Ba2LaRuO6 (barium lanthanum ruthenium oxide) (R-3), -1% uniaxial strain along [11-20] | r2SCAN (remark: not the ground state; without LO-TO splitting) | ω$_{max}$(Γ): 739 cm^-1
In$_{4}$GeSb$_{2}$Se (No. 121) | r2SCAN (remark: without LO-TO splitting) | ω$_{max}$(Γ): 221 cm^-1
calcium lead oxide CaPbO$_{3}$ (No. 148), on the lattice of CaSnO3 | PBEsol (remark: without LO-TO splitting) | ω$_{max}$(Γ): 600 cm^-1
cerium chromium nitride Ce$_{3}$CrN (No. 221), on the lattice of Ce3AlN | r2SCAN (remark: doubtful; without LO-TO splitting) | ω$_{max}$(Γ): 333 cm^-1
Ba-Ca-Mg compound BaCaMg (No. 107), -1% biaxial strain in the (110) plane | r2SCAN (remark: without LO-TO splitting) | ω$_{max}$(Γ): 190 cm^-1
Ti-Co-In compound Ti$_{3}$Co$_{2}$In$_{3}$ (No. 189), on the lattice of Zr3Co2In3 | r2SCAN (remark: without LO-TO splitting) | ω$_{max}$(Γ): 220 cm^-1
cadmium mercury selenide Cd$_{4}$HgSe$_{5}$ (No. 160), at 8 GPa | PET-OMat-S (machine-learned potential) (remark: without LO-TO splitting) | ω$_{max}$(Γ): 220 cm^-1
Ca3PBr3 (Pm-3m), -1% uniaxial strain along [001] | LDA (remark: without LO-TO splitting) | ω$_{max}$(Γ): 256 cm^-1